DFT results

Compound; Space group; System; Method; Result
RhVAs; Pnma; T = 600 K; r²SCAN; "lattice thermal conductivity (kL) 3.8 W/m·K; κ_lat without phonon-isotope scattering 3.8 W/m·K; lattice thermal conductivity at a crystallite size of 100 nm 2.9 W/m·K; phonon thermal diffusivity Dph 1.4 mm²/s; CV/V 2.77 MJ/(m³ K); heat-capacity-weighted anharmonic linewidth (% of frequency) 1.8"
BiVO(PO4); P-1; at 600 K; r2SCAN+U; "lattice thermal conductivity (kL) 2.6 W/m·K; κ_lat without phonon-isotope scattering 2.6 W/m·K; lattice thermal conductivity at a crystallite size of 100 nm 2.0 W/m·K; phonon thermal diffusivity Dph 0.92 mm²/s; CV/V 2.87 MJ/(m³ K); heat-capacity-weighted anharmonic linewidth (% of frequency) 3.5"
potassium fluorozirconate; C2/c; T = 300 K; r²SCAN; "lattice thermal conductivity (kL) 1.2 W/m·K; κ_lat without phonon-isotope scattering 1.2 W/m·K; lattice thermal conductivity at a crystallite size of 100 nm 1.2 W/m·K; phonon thermal diffusivity Dph 0.50 mm²/s; CV/V 2.50 MJ/(m³ K); heat-capacity-weighted anharmonic linewidth (% of frequency) 5.9"
AlGd₃O₆; Cmc2₁; T = 600 K; r²SCAN; "lattice thermal conductivity (kL) 2.6 W/m·K; κ_lat without phonon-isotope scattering 2.6 W/m·K; lattice thermal conductivity at a crystallite size of 100 nm 2.0 W/m·K; phonon thermal diffusivity Dph 0.90 mm²/s; CV/V 2.83 MJ/(m³ K); heat-capacity-weighted anharmonic linewidth (% of frequency) 4.3"
calcium metaniobate; C2/m; T = 600 K; r²SCAN; "lattice contribution to the thermal conductivity parallel to a 3.2 W/m·K; κL,b 5.1 W/m·K; lattice thermal conductivity along [001] 2.4 W/m·K"
monoclinic germanium phosphide; C2/m; T = 300 K; r2SCAN+rVV10; "lattice thermal conductivity (kL) 23 W/m·K; κ_lat without phonon-isotope scattering 28 W/m·K; lattice thermal conductivity at a crystallite size of 100 nm 11 W/m·K; phonon thermal diffusivity Dph 14 mm²/s; CV/V 1.71 MJ/(m³ K); heat-capacity-weighted anharmonic linewidth (% of frequency) 0.31"
ordered Mg₀.₇₅Hg₀.₂₅O; Pmn2₁; T = 600 K; r²SCAN; "lattice thermal conductivity (kL) 5.0 W/m·K; κ_lat without phonon-isotope scattering 5.1 W/m·K; lattice thermal conductivity at a crystallite size of 100 nm 3.7 W/m·K; phonon thermal diffusivity Dph 1.7 mm²/s; CV/V 2.95 MJ/(m³ K); heat-capacity-weighted anharmonic linewidth (% of frequency) 2.8"
K3Ba2US6; C2/m; at 600 K; r2SCAN+rVV10; "lattice contribution to the thermal conductivity parallel to a 1.0 W/m·K; κL,b 0.90 W/m·K; lattice thermal conductivity along [001] 0.66 W/m·K"